Task: estimate the r2SCAN+rVV10 result for TlYSe2 (space group R-3m, rhombohedral).
Answer: net moment 0.0 μB per atom

Task: estimate the HSE06+D3 result for Bi2S3 (space group R-3m).
Answer: net moment 0.0 μB per atom

Q: What does DFT-r2SCAN give for Bi6SnO12 (space group R-3, rhombohedral) (remark: the magnetic order is undecided)?
A: The net moment is 0.1 μB per atom.

Q: What does DFT-r2SCAN give for CaSiTeO6 (space group P312, trigonal)?
A: The net moment is 0.0 μB per atom.